First-principles data

Hf3ZrC2Sn2 in P3m1, neutral Zr-on-Hf antisite (site 2 of 3), 32-atom cell
functional: r²SCAN
mean outward shift of the defect site's first shell of neighbours: 0.022 Å
largest shift of a host atom: 0.023 Å

Ti2ZrGeO8(010) surface in Cmm2, 9.9 Å thick film
functional: LDA
calculated band gap: 1.03 eV

scandium monosilicide(001) surface in Pnma, 5.3 Å thick film
functional: HSE06
work function: 3.69 eV

CuNiTe, film with its surfaces parallel to the (001) planes, roughly 12 angstroms thick, using the ordered phase's crystallographic axes, outermost copper atoms replaced by iron
functional: HSE06
remark: doubtful
work function: 4.10 eV

Cu2MnRb2Te4 in C2/m
functional: PET-OMat-S (machine-learned potential)
bulk modulus: 22 GPa

SnAu2Sr3(101) surface in P4/mmm, 7.2 Å thick film
functional: HSE06
work function: 3.05 eV

In8P5Sb3 in Cm, neutral indium vacancy (site 2 of 8), 32-atom supercell
functional: HSE06
calculated gap between filled and empty levels: 0.000 eV

BaYCo4P4 in P4/mmm, (101) surface, 10.6 Å film
functional: PBEsol
mean distance to the nearest neighbour: 2.316 Å
distance between the film's outermost nuclei: 9.778 Å
shortest distance between two atoms: 2.078 Å

B1 lead(II) sulfide, arsenic substitutional on lead, 1 out of 16
functional: r²SCAN
lattice constant a: 5.979 Å
mean distance from the doped site to its 6 nearest neighbours: 2.902 Å
change in volume per atom: 0.143 %

ZrHfS4 in C2/m, freestanding sheet, thickness of 2 layers
functional: r2SCAN+rVV10
electron affinity: 5.27 eV

InAg3La3 in P-1
functional: r2SCAN+SOC
calculated band gap: 0.00 eV

Fe2ZnAl in I4/mmm, neutral Fe vacancy, 36-atom cell, from the pure elements
functional: PET-OMat-S (machine-learned potential)
formation energy: 1.16 eV